DFT results

Calculations on the aqueous cleavage of the Si-H bond of Si(OSiH3)(SiH3)2-H (a cluster model of silicon's native oxide) by OH⁻ (3 further explicit waters, etchant at 1 mol/L, associative path) with ωB97M-V/SMD//B3LYP-D4 (remark: this method missed its lab check) yield an E_elec(RC) rel. to isolated reactants of -24.3 kJ mol⁻¹, an E_el(TS1) − E_el(separated reactants) for Si–O bond formation with H transfer of -29.5 kJ mol⁻¹, a ΔE_el(separated reactants → intermediate adduct) of -69.8 kJ mol⁻¹, an electronic energy of the second transition state relative to the separated reactants (Si-H breaks and 2 H transfers) of -22.9 kJ/mol and an E_elec(PC) rel. to isolated reactants of -128.4 kJ mol⁻¹.

Calculations on GaN:Be (P6_3mc, N_Be = 9.2×10²⁰ cm⁻³, substitutional on 2.08% of the Ga sublattice) (neutral dopants arranged periodically, fixed undoped r2SCAN cell, without spin-orbit interaction) with r²SCAN (remark: the same calculation in HSE06 missed its lab check) yield a computed hole-induced band gap change in the pristine host (jellium model, equal carrier density) of 0.022 eV, a shift of the absorption edge to higher energy in the dopant-free host with the same number of holes in jellium of 0.250 eV, an optical mass m_opt with the acceptors replaced by host atoms and jellium at the same hole count of 1.46 m_0 and an unscreened plasma frequency ħω_p (undoped host, same hole density, compensating jellium) of 0.929 eV.